monoclinic zirconia (space group P2_1/c), silicon-oxygen pair (Si_Zr–O_i), charge +1, spin 1/2, about C1 symmetry, nucleus: Zr with 7 O at 2.06 to 2.25 Å, 3.01 Å from the atom with the most spin
functional: DD-PBE0 on HSE06 geometries
remark: the isotropic part lacks core polarization
⁹¹Zr dipolar hyperfine term T (A∥ = a_iso + 2T): -2.12 MHz

HZO (HfZrO4) (space group Pc), sulfur substitutional on oxygen, polar orthorhombic phase, Hf and Zr in alternate (001) planes, charge -1, spin 1/2, on the O site with 1 Hf and 2 Zr at a mean 2.11 Å, about C1 symmetry, nucleus: Zr with 6 O at 2.10 to 2.38 Å and 1 S at 2.37 Å, with the most spin
functional: r2SCAN on HSE06 geometries
remark: hardly checked against measurements for such a metal; the orbital term is left out, and may be large; the isotropic part lacks core polarization; in a test radical the isotropic part was over 25% off the all-electron value
⁹¹Zr dipolar hyperfine term T (A∥ = a_iso + 2T): 9.17 MHz